Computed values

formula, symmetry, system, functional, remark, result, observed
rhombohedral Cr2CP2, R-3m, -, RPA@r2SCAN, doubtful: it includes the strain energy of another functional's geometry, formation energy -0.10 eV/atom, -
tetragonal ZrO2, P42/nmc, "+2% strain along the [001] axis, no transverse cell relaxation", MS-B86bl, -, computed band gap 4.47 eV, "unstrained ZrO2 (tetragonal, P42/nmc): band gap = 5.8 eV"
monoclinic ordered In0.25Ga0.25Al0.5Sb0.5As0.5, Cm, -, PET-OMAD-S (machine-learned potential), -, formation energy -0.19 eV/atom, -
orthorhombic ordered Mg0.75Zn0.25O, Cmmm, "biaxial ε∥ = +1%, (001) plane", PET-MAD-S 1.6 (machine-learned potential), -, volume 9.5 Å³/atom, -
monoclinic PbSi3, C2/m, -, r2SCAN, -, volume 24.3 Å³/atom, -
MoN2, P-6m2, -, PBEsol, -, mean electronic relative permittivity 15.15; long-wavelength refractive index (mean over directions) 3.893, -
MgCd2ZnSe4, Pm, -, PBEsol, -, volume 26.1 Å³/atom, -
rhombohedral WS2, -, +3% [1-100]/[11-20] shear strain, r2SCAN+D3(BJ), -, mean distance to the nearest neighbour 2.393 Å; shortest distance from W to its first shell of neighbours 2.393 Å; longest distance from W to its first shell of neighbours 2.417 Å, -
LaLuCu2O2S2, P4mm, -, r2SCAN+D3(BJ)-ATM, -, hole mass (harmonic mean over directions) 0.866 m_e, -
cubic CdHfF6, Fm-3m, -, r2SCAN, -, density 4.477 g/cm³; mean distance to the nearest neighbour 2.027 Å; lattice constant a 8.438 Å; mean distance from the Hf site to its 6 nearest neighbours 2.000 Å, -
Hf3Pt2, P-3m1, -, MS-B86bl, -, density of states within about 0.2 eV of the Fermi level 0.902 states/eV per atom, -
trigonal ordered Ta0.5Nb0.5S0.5Se1.5, P3m1, -, HSE06+D3(BJ), -, volume 20.0 Å³/atom, -
cubic AgI, Fm-3m, -, PET-OMAD-S (machine-learned potential), -, shear modulus (Hill average) 12.38 GPa; Young's modulus (Hill average) 33.86 GPa; elastic constant C11 69.24 GPa; elastic constant C12 29.20 GPa; elastic constant C44 8.88 GPa; highest zone-centre vibration of the computed cell 108.9 cm⁻¹, "AgI (β, P63mc): shear modulus = 4.4 GPa, Young's modulus = 12 GPa"
tetragonal Nb2Co, I4/mcm, -, r2SCAN, -, computed band gap 0.00 eV, -
tetragonal TaW5Ti2, I4/mmm, -, SCAN+rVV10, -, formation energy -0.03 eV/atom, -
triclinic AgCuCdGeSe3S, P1, -, r2SCAN+rVV10, doubtful: the gap is so narrow that the bands may be inverted, electron effective mass 0.06 m_e, -
NbPd2Al, P4/mmm, at 8 GPa, PBEsol, without LO-TO splitting, highest zone-center phonon 340 cm-1, -
orthorhombic ordered Cs0.5Rb0.5NaTiO3, Amm2, +3.6% axial strain in the [100] direction, AM05, -, computed band gap 3.46 eV, -
orthorhombic ZrMoSi, Fmmm, -, PBEsol, -, formation energy -0.57 eV/atom, -
orthorhombic ordered BaMg0.5Cd0.5Pt2In, C222, -, rev-vdW-DF2, -, computed band gap 0.00 eV, -
trigonal Ta3MoAl2C2, P3m1, -, PBEsol, -, formation energy -0.49 eV/atom, -
tetragonal LiIn2SbS2, I-4m2, -, r2SCAN, -, volume 26.5 Å³/atom, -
rhombohedral RbLaO2, R-3m, -, PBEsol, without LO-TO splitting, highest zone-center phonon 412 cm-1, -
monoclinic ordered Sn0.5Ge0.5S0.25Te0.5Se0.25, Pm, -, r2SCAN, doubtful, electron effective mass 0.20 m_e, -
cubic ZrCoNiZn, F-43m, -0.5% axial strain in the [111] direction, r2SCAN, without LO-TO splitting, highest zone-center phonon 237 cm-1, -
tetragonal Mg2PbSiSb4, I-4, "biaxial ε∥ = -1.6%, (001) plane", PBEsol, -, lowest optical phonon at the zone centre (negative if imaginary) 29.86 cm⁻¹, -
Zn2SiO4-II, -, -, HSE06, -, computed band gap 4.69 eV, "Zn2SiO4 (willemite, R-3): band gap = 5.4 eV"
cubic ordered Cd0.25Hg0.75S, P-43m, -, PET-MAD-S 1.6 (machine-learned potential), -, volume 26.0 Å³/atom, -
TiCu2Al, Fm-3m, "+1.6% biaxial strain in the (001) plane, other dimensions held", PBEsol, without LO-TO splitting, highest zone-center phonon 283 cm-1, -
orthorhombic Cu2ZnPbS2Se2, Fmm2, -, r2SCAN, -, volume 22.2 Å³/atom, -
monoclinic ordered WAl0.5Ga0.5S4, Cm, -, rev-vdW-DF2, -, formation energy -0.75 eV/atom, -
monoclinic Ba2HgO2Cl2, C2/m, -, PBEsol, -, formation energy -2.15 eV/atom, -